DFT results

When Se (grey selenium) at ambient pressure is measured, the band gap is 1.8 eV (300 K).
Q: What does rev-vdW-DF2 give for Se in R-3m (at 1.5 gigapascals)?
A: The calculated electronic band gap is 0.00 eV.

Q: What does PBEsol give for Co5B2 in C2/c?
A: The longitudinal acoustic velocity (polycrystalline average) is 6.929 km s⁻¹, the transverse wave speed c_T in a polycrystalline solid is 3.427 km s⁻¹ and the elastic-constant Debye temperature T_D is 553.1 K.

Task: estimate the r2SCAN+D3(BJ) result for C14H16N2O6 in P-1 (at 4 gigapascals).
Answer: longest H bond length in the first coordination shell 1.096 Å and volumetric strain -14.49 %

Q: What does HSE06 give for KZnSbBr2Cl4 in C2?
A: The formation energy from the elements is -1.22 eV per atom.